| Formula | Space group | System | Method | Distance between the Li-O neighbours that the load stretches most (at 0% mean linear strain) [Å] | Distance between the Li-O neighbours that the load stretches most (at 0.8% mean linear strain) [Å] | Distance between the Li-O neighbours that the load stretches most (at 2% mean linear strain) [Å] | Distance between the Li-O neighbours that the load stretches most (at 4% mean linear strain) [Å] |
|---|---|---|---|---|---|---|---|
| lithium niobate (LiNbO₃) | R3c | LiNbO3-type structure, in hydrostatic tension | DFT (r2SCAN) | 2.049 | 2.089 | 2.158 | 2.320 |